Calculated properties

LAK on r2SCAN geometries predicts that an O atom (neighbours Zn at 1.93 Å (which has 4 O), Zn at 1.95 Å (4 O), In at 2.09 Å (4 O); 2.31 Å from the defect) at an O vacancy (charge +1; the missing O was bonded to 1 In, 1 Ga and 2 Zn; nearest metals Zn at 1.9 Å, Ga at 2.0 Å, In at 2.5 Å, Zn at 2.9 Å and Ga at 3.7 Å) in amorphous InGaZnO$_{4}$ generated with a cooling rate of 3 K/ps (remark: a learned potential made the glass; this form is never the stable one in HSE06) has a s contribution to the local spin moment in the PAW sphere of 0.004 electrons and a p-orbital spin population in the atom's PAW sphere of 0.059 electrons. r2SCAN ΔSCF on r2SCAN+rVV10 geometries predicts that a Si atom (in a molecule with no bond to the surface; bonded to N and 3 C) of intact adsorbed trimethyl(pyrrolidino)silane on amorphous SiO2 with 4.1 OH per nm² (coverage 0.69 per nm²) (remark: not checked against measurements; one small patch, and a learned potential made the glass; the surface is metastable, as it has a lower form; at best metastable, as a reacted form is lower) has a core-level Si 2p3/2 binding-energy shift (relative to Si bonded to N and 3 C in gaseous SiMe3(NC4H8)) of 0.67 eV, an initial-state part of the Si 2p3/2 shift (relative to Si bonded to N and 3 C in gaseous SiMe3(NC4H8)) of 1.23 eV and a final-state (screening) part of the Si 2p3/2 shift (relative to Si bonded to N and 3 C in gaseous SiMe3(NC4H8)) of -0.56 eV. PBE0-D3(BJ) on r2SCAN+rVV10 geometries gives the reaction Si-H + NH3 → Si-NH2 + H2 of one molecule with one Si-H bond in amorphous hydrogenated silicon carbonitride (a-SiCN:H) containing 39 at.% hydrogen (Si$_{36}$N$_{22}$C$_{28}$H$_{54}$ model) (mean of representative bonds, n = 3) (remark: barely checked against measurements; the glass is a bond-switching model; probably about 0.2 eV too low, to judge by coupled cluster on molecules; at some sites it includes a lasting rearrangement of the glass) an energy of the activated complex relative to the free gas and the bare glass of 1.70 eV. r2SCAN + T-matrix and Boltzmann transport gives Zn on the Mg site in rock salt MgO (neutral, defect concentration 1 × 10²⁰ cm⁻³) (remark: this method missed its lab check) a lattice thermal conductivity at room temperature with a boundary scattering length of 20 nm of 18.2 W/m-K, a lattice thermal conductivity at room temperature with a boundary scattering length of 100 nm of 28.5 W/m-K and a lattice thermal conductivity at room temperature with a boundary scattering length of 1000 nm of 37.7 W/m-K. r2SCAN ΔSCF on HSE06 geometries predicts that an O atom (bonded to 2 Si at 1.63 to 1.67 Å with an angle of 117°; 3.1 Å from the defect's centre; 0.4 Å into the amorphous SiO2 from the interface) at a Ge dangling bond (backed by two Si and one Ge) (charge +1; 1.7 Å into the Si0.5Ge0.5 from the interface) in a stack of relaxed Si$_{0.5}$Ge$_{0.5}$(001) capped with SiO$_{2}$ (remark: atoms' shifts narrowly missed their lab check; one small model of the interface; the alloy is an ordered stand-in; a final state kept from drawing electrons into an empty level) has an O 1s BE shift vs. the same atom without the defect of 0.45 eV. r2SCAN on HSE06 geometries predicts that interstitial H neighboring C on the Al site in alpha-Al$_{2}$O$_{3}$ (charge -1, spin 1/2, about C1 symmetry, nucleus: H with 1 C at 1.05 Å, part of the defect, 1.05 Å from the atom with the most spin) (remark: this charge is never the stable one) has a ¹H Fermi contact coupling of -29.4 MHz, a ¹H dipolar hyperfine coupling T (A∥ = a$_{iso}$ + 2T) of 21.1 MHz and a spin-up minus spin-down electron count in the atom's Voronoi cell of 0.022 electrons. RPBE ΔSCF on r2SCAN+rVV10 geometries gives an N atom (in C8H23N4Ti; bonded to 2 C and Ti, and to W of the surface; one of 3 alike) of reacted Ti(NMe2)4 (split into C8H23N4Ti (on W) and H (on W)) on bare W(110) (coverage 0.88 per nm²) (remark: not checked against measurements; other products may be lower) a N 1s binding energy shift with respect to N bound to 2 C and one Ti in gas-phase TDMAT (work function of the adsorbate-free surface added) of 0.75 eV. transition-state theory on optB88-vdW//r2SCAN+rVV10 gives the reaction Ru(tmm)(CO)3 → Ru(tmm)(CO)2* + CO (Ru(tmm)(CO)3 = tricarbonyl(trimethylenemethane)ruthenium) at a full inhibitor layer of (dimethylamino)trimethylsilane (bound by SiMe3(NMe2) + H* → SiC3H9* + C2H7N; 3.0 per nm²) on hydroxylated monoclinic ZrO$_{2}$ ($\bar{1}$11) surface with a bridging OH density of 4.5 nm⁻² (surface cell area 1.33 nm², p = 10 Pa) (remark: not checked against measurements; from a constrained structure, not a true saddle; the final products' energy is unknown; with estimated vibrations) a common logarithm of the net per-site reaction rate in s⁻¹ at 150 °C, competition from other reactions ignored of -43.0, a common logarithm of the net per-site reaction rate in s⁻¹ at 250 °C, competition from other reactions ignored of -35.0 and a common logarithm of the net per-site reaction rate in s⁻¹ at 350 °C, competition from other reactions ignored of -29.5. r2SCAN+rVV10//rev-vdW-DF2 gives adsorbed CH$_{3}$C(CH$_{2}$)CC(CH$_{2}$)CH$_{3}$ on Ru(10$\bar{1}$1) (remark: the same calculation in rev-vdW-DF2 missed its lab check) an E$_{form}$ using CH$_{4}$ gas and H$_{2}$ gas as references of 4.44 eV. rev-vdW-DF2 predicts that the reaction CHCH2CCCH* → CH2CCCH* + CH* on Rh(211) (remark: this method missed its lab check) has a forward barrier E$_{a}$,fwd, referenced to the adsorbed reactant of 0.72 eV. B2GP-PLYP-D3(BJ)//ωB97X-D3(BJ) gives the gas-phase dissociative ionization e⁻ + Hdmap → (CH3)2NCH2CHCH3⁺ (rearranged) + OH + 2 e⁻ (parent molecule: 1-dimethylamino-2-propanol) (remark: this method's mean absolute error is over its lab check's limit) a thermochemical threshold at 0 K of 8.77 eV. HSE06 hybrid DFT predicts that RuSb (Pnma) (remark: not checked against measurements; this method has a lower state, which isn't used) has a Sharvin conductance per unit area through the (001) plane of 0.501 ×10¹⁵ S/m², a Sharvin conductance per unit area through the (100) plane of 0.503 ×10¹⁵ S/m², a Sharvin conductance per unit area through the (010) plane of 0.653 ×10¹⁵ S/m², a Sharvin conductance per unit area through the (110) plane of 0.635 ×10¹⁵ S/m², a Sharvin conductance per unit area through the (101) plane of 0.472 ×10¹⁵ S/m² and a Sharvin conductance per unit area through the (011) plane of 0.652 ×10¹⁵ S/m². DD-PBE0 predicts that an O vacancy holding one H in amorphous In-Ga-Zn oxide (In:Ga:Zn = 1:1:4) (mean over sites) (remark: a learned potential made the glass; not checked against measurements; in r2SCAN it would probably ionise first at some sites) has a minimum one-step migration barrier of H from a metal cation to a lattice oxygen, giving OH, in the +1 charge state of 1.41 eV and an E$_{a}$,min of a single metal-to-metal H hop, q = +1 of 1.84 eV. GGA-PBEsol gives TiN(001)/a-HfO$_{2}$/TiN(001) stack with 5.2 excess O nm⁻² and an interstitial N (at interface 1, 1.2 Å away from the last atomic plane of the electrode, 8.6×10¹³ cm⁻²) (remark: one site in one model; includes another atom's leaving its site; includes a wider rearrangement of the stack; not checked against measurements) a formation energy at the metal gate Fermi level, chemical potential from N$_{2}$ molecules of 1.09 eV. r2SCAN+rVV10 predicts that ZrO$_{2}$ (polar orthorhombic, No. 29) doped with La on 3.12% of cation sites and F on 1.56% of anion sites (no applied stress, Zr$_{31}$LaO$_{63}$F quasirandom supercell (one configuration), homogeneous reversal via polar-spacer layer interchange) has an average relative displacement of anions and cations on polarization reversal of 0.566 Å and a path-averaged effective charge of an anion of -1.95 e. r2SCAN-D4//ωB97X-D3(BJ) gives gaseous SiEtCl3 (name: trichloro(ethyl)silane) (remark: not checked against measurements) a vertical ionization potential of 10.53 eV, an IP_ad of 9.80 eV and a vertical electron detachment energy of the anion of 2.53 eV.